At the r2SCAN+U level, MnW7Si16O48 (#5) shows a ρ_calc of 4.82 g/cm³ and an energy relative to competing phases of 95 meV/atom.
At the r2SCAN level, Fe5Ni4 (#139) shows a formation energy per atom of -0.09 eV atom⁻¹.
According to r2SCAN, Ag8ScAl7O16 (P1) has a net spin moment of 0.00 μB per atom.
At the r2SCAN level, the (111) surface of Ti3Co2 (P4/mmm) shows a γ_surf of 2.30 J/m^2.
According to r2SCAN+rVV10, the (0001) surface of KIn2Bi2 (P-6m2) has a γ_surf of 0.41 J/m^2.
At the band alignment in G0W0 (on r2SCAN's bands) level, Al4SnO7(100) surface (#15) shows a G0W0 ionization potential of the most stable surface of 7.72 eV and a one-shot GW electron affinity at the most stable facet of 2.48 eV.
At the an optimally tuned hybrid (PBE-based) level, chalcopyrite silver aluminum selenide (#122) shows an optimally tuned short-range exact-exchange fraction of 35.4 % and a quadratic spread of the Wannier function used to tune the functional of 2.34 Å².
At the r2SCAN level, Ta44CrB90 (#12) shows a formation energy per atom of -0.67 eV atom⁻¹.
At the r2SCAN+rVV10 level, tristrontium silicate (Sr3SiO5) (#140) shows a net spin moment of 0.00 μB per atom.
At the r2SCAN+rVV10 level, HfSiP(111) surface (#129) shows a workfunction of 4.33 eV.
At the r2SCAN level, Y4ZrN5 (#71) shows a Wulff shape elongation of 1.01, an equilibrium crystal shape (ECS) flatness of 1.02, an average surface energy of the equilibrium crystal shape of 1.197 J/m^2, a ΔE_f (5 nm particle) of -1.805 eV atom⁻¹ and a particle sphericity from the Wulff construction of 0.81.
According to PBEsol, Hf2Zr2N3 (#12) has a net spin moment of 0.00 μB per atom.
According to r2SCAN+U, Tb2MnSbO7 (#74) has a ρ_calc of 7.47 g/cm³ and an energy relative to competing phases of 9 meV/atom.
According to r2SCAN, YTa3O9 (#11) has a formation energy per atom of -3.31 eV atom⁻¹.
According to r2SCAN, Lu3CoC4 (#71) has a largest atom-resolved magnetic moment of 1.13 μB, a spontaneous magnetization of 0.00 T, a spin polarization ratio at the Fermi energy (absolute value) of 0.00 % and an energy of the lowest non-ferromagnetic order relative to the ferromagnetic state of -29 meV per magnetic atom.
According to r2SCAN, the (021) surface of α-PbO2-type GeO2 (Pbcn) has a γ_surf of 1.29 J/m^2.
According to HSE06, a neutral oxygen monovacancy (V_O) in K2GeTeO6 (#146) has a ΔM_tot per vacancy of 0.00 μB.
According to the study of adsorption in HSE06 (starting from r2SCAN's structures), MgNiO2(001) surface (#141) has an adsorption energy E_ads of CO calculated with the HSE06 hybrid functional of -0.30 eV.
At the r2SCAN+rVV10 level, FeTa2S6 (#12) (remark: the magnetic order is undecided) shows a largest atom-resolved magnetic moment of 3.54 μB, a spontaneous magnetization of 0.00 T, a spin polarization ratio at the Fermi energy (absolute value) of 0.00 % and an energy of the lowest non-ferromagnetic order relative to the ferromagnetic state of -1 meV per magnetic atom.
At the r2SCAN level, Mn4Sb3Te(11-23) surface (#187) shows a γ_surf of 0.69 J/m^2.
According to r2SCAN+rVV10, PtRu11O48 (#5) (remark: the magnetic order is undecided) has a net spin moment of 0.03 μB per atom.
According to HSE06+D3, CdZnSeS (R3m) has a formation energy per atom of -0.75 eV atom⁻¹.
According to r2SCAN, FePd6Au (P4/mmm) has a lowest antisite pair formation energy of 0.04 eV.
According to rev-vdW-DF2, 2H-niobium disulfide(0001) surface has a workfunction of 6.29 eV.
According to r2SCAN, the (111) surface of Ti3Cu3O (Fd-3m) has a CO adsorption energy (r2SCAN) of -2.452 eV.
According to HSE06 with spin-orbit coupling where it matters, averaged at 300 K, over all directions, HgCd4Se5 (R3m) has an avg. m_h* at the HSE06 level of 0.65 m_0.
At the r2SCAN+rVV10 level, Ca2Zn5Ge (#63) shows a bulk modulus K of 65 GPa.
At the r2SCAN level, Zr5Sb3O (#193) shows a Wulff shape elongation of 1, an equilibrium crystal shape (ECS) flatness of 1.34, a fraction of the Wulff shape covered by the predominant {hkl} family of 61 %, an average surface energy of the equilibrium crystal shape of 1.039 J/m^2, a ΔE_f (5 nm particle) of -1.059 eV atom⁻¹ and a particle sphericity from the Wulff construction of 0.93.
At the r2SCAN level, Hf2Ta2SiC3 (#160) (NSP calculation) shows a formation energy per atom of -0.75 eV atom⁻¹.
According to HSE06, AsPO5 (P212121) has a computed energy gap of 4.54 eV.
At the Boltzmann equation in r2SCAN level, Ga7Te10 (#155) (temperature: 300) shows a Tr(κ_L)/3 at room temperature from DFT (r2SCAN) and the Boltzmann transport equation of 1.39 W/mK, a κ_lat along the lowest-conductivity axis (T = 300 K, BTE, r²SCAN) of 1.17 W/mK, a κ_L anisotropy (max/min) at room temperature from the r²SCAN phonon BTE of 1.59, an average relative linewidth ⟨Γ/ω⟩ at room temperature from the r2SCAN phonon Boltzmann equation of 1.06 % and a Wigner coherence term as a fraction of the total lattice thermal conductivity at room temperature (r2SCAN, Boltzmann transport) of 6.43 %.
In the lab, EuO (Fm-3m) shows an ordered moment of 6.9 μB (rock salt, for Eu) and a saturation magnetisation of 2.413 T (NaCl type). According to r2SCAN+rVV10, EuO (Fm-3m) has a largest atom-resolved magnetic moment of 6.63 μB, a spontaneous magnetization of 2.57 T, a spin polarization ratio at the Fermi energy (absolute value) of 83 % and an energy of the lowest non-ferromagnetic order relative to the ferromagnetic state of 42 meV per magnetic atom.